## monoclinic CoInNiSb (space group P2_1, No. 4), (1 0 0) slab, 4.9 Å film
PBEsol+DMFT results
largest long-lived d-shell local moment in the paramagnetic state: 0.854 Bohr magnetons
max. d-shell μ_inst: 1.559 Bohr magnetons
ratio of the quasiparticle effective mass to the band mass: 2.165

## rhombohedral Ca3MnO6Zn (space group R-3c, No. 167), Li incorporated on the Zn sublattice (LiZn), 1 in 4
PBEsol+DMFT results
remark: not the ground state
largest long-lived d-shell local moment in the paramagnetic state: 2.858 Bohr magnetons
max. d-shell μ_inst: 3.088 Bohr magnetons

## BaPd2P4 (space group I4/mmm), S substituting for P, 1 in 16
PBEsol+DMFT results
largest long-lived d-shell local moment in the paramagnetic state: 0.023 Bohr magnetons
max. d-shell μ_inst: 0.723 Bohr magnetons

## rhombohedral CoCu (space group R-3m, No. 166), (10-11) slab, 4.3 Å film
PBEsol+DMFT results
largest long-lived d-shell local moment in the paramagnetic state: 1.021 Bohr magnetons
max. d-shell μ_inst: 1.678 Bohr magnetons
ratio of the quasiparticle effective mass to the band mass: 2.775